According to r2SCAN, N on O's site next to a vacancy of O in rutile SnO2 [P42/mnm] (in its lowest form at each charge) (remark: the supercell may bias an open shell's anisotropy; not checked against measurements) has a lowest principal value of the elastic dipole (positive if it expands the crystal) (charge +2, Fermi level at the valence band top) of -4.7 eV, a middle principal value of the elastic dipole (positive if it expands the crystal) (charge +2, Fermi level at the valence band top) of 10.2 eV and a highest principal value of the elastic dipole (positive if it expands the crystal) (charge +2, Fermi level at the valence band top) of 11.7 eV.

At the r2SCAN level, a hydrogen interstitial complexed with a hydrogen interstitial in wurtzite gallium mononitride (in its lowest form at each charge) (remark: the pair may not be bound; not checked against measurements) shows a lowest principal value of the elastic dipole (positive if it expands the crystal) (charge +2, Fermi level at the valence band top) of 12.7 eV, a middle principal value of the elastic dipole (positive if it expands the crystal) (charge +2, Fermi level at the valence band top) of 16.8 eV and a highest principal value of the elastic dipole (positive if it expands the crystal) (charge +2, Fermi level at the valence band top) of 17.4 eV.

According to r2SCAN, a titanium monovacancy complexed with nickel replacing titanium in C54 titanium disilicide [No. 70] (in the lowest form on its migration path) (remark: not checked against measurements) has a lowest principal value of the elastic dipole (positive if it expands the crystal) of -14.1 eV, a middle principal value of the elastic dipole (positive if it expands the crystal) of -8.7 eV and a highest principal value of the elastic dipole (positive if it expands the crystal) of -4.3 eV.

According to PBEsol, a cobalt-vacancy complex in hcp elemental ruthenium [No. 194] (in the lowest form on its migration path) (remark: a rival form or path lies close; this method missed its lab check) has a lowest principal value of the elastic dipole (positive if it expands the crystal) of -17.1 eV, a middle principal value of the elastic dipole (positive if it expands the crystal) of -15.1 eV and a highest principal value of the elastic dipole (positive if it expands the crystal) of -12.3 eV.

According to DD-r²SCAN, a magnesium monovacancy complexed with fluorine replacing oxygen in magnesium monoxide (MgO) [No. 225] (in its lowest form at each charge) (remark: not checked against measurements) has a lowest principal value of the elastic dipole (positive if it expands the crystal) (charge -1, Fermi level at the valence band top) of 1.2 eV, a middle principal value of the elastic dipole (positive if it expands the crystal) (charge -1, Fermi level at the valence band top) of 3.4 eV and a highest principal value of the elastic dipole (positive if it expands the crystal) (charge -1, Fermi level at the valence band top) of 3.4 eV.

According to r2SCAN, vanadium replacing tantalum in WC-type tantalum(III) nitride (remark: a doubtful electronic state; not checked against measurements) has a lowest principal value of the elastic dipole (positive if it expands the crystal) of -10.8 eV, a middle principal value of the elastic dipole (positive if it expands the crystal) of -7.5 eV and a highest principal value of the elastic dipole (positive if it expands the crystal) of -7.5 eV.

According to HSE06, an arsenic interstitial in indium gallium zinc oxide (InGaZnO4) [No. 10] (with its cations ordered, in the lowest form on its migration path) (remark: a rival form or path lies close; not checked against measurements) has a lowest principal value of the elastic dipole (positive if it expands the crystal) (charge +3, Fermi level at the valence band top) of 14.0 eV, a middle principal value of the elastic dipole (positive if it expands the crystal) (charge +3, Fermi level at the valence band top) of 23.3 eV and a highest principal value of the elastic dipole (positive if it expands the crystal) (charge +3, Fermi level at the valence band top) of 47.5 eV.

At the PBEsol level, a sulfur interstitial in beta-trisilicon tetranitride [No. 176] (in the lowest form on its migration path) (remark: a rival form or path lies close; not checked against measurements) shows a lowest principal value of the elastic dipole (positive if it expands the crystal) (charge -2, Fermi level at the valence band top) of 1.3 eV, a middle principal value of the elastic dipole (positive if it expands the crystal) (charge -2, Fermi level at the valence band top) of 1.3 eV and a highest principal value of the elastic dipole (positive if it expands the crystal) (charge -2, Fermi level at the valence band top) of 8.7 eV.